Simulation summary

PBEsol on HSE06 geometries run on zinc-blende SiGe, Cd dopant on a Si site (CdSi), an ordered alloy, charge 0, spin 1, about C3v symmetry, nucleus: Cd with 4 Ge at 2.50 to 2.60 Å, part of the defect, 2.6 Å from the atom with the most spin (remark: the ground state is unsure; probably depends on the cell's size; the isotropic part lacks core polarization) finished: isotropic hyperfine parameter a(¹¹¹Cd) = 28.1 MHz, b(¹¹¹Cd) [A∥ = a + 2b] = 19.8 MHz